Calculated properties

r2SCAN+rVV10 gives P63/mmc WSe2(0001) on F-43m AlSb(111)B a work of separation W_sep of 0.389 J m-2, a shortest interfacial contact distance of 2.53 Å and an interface dipole potential of -0.540 eV.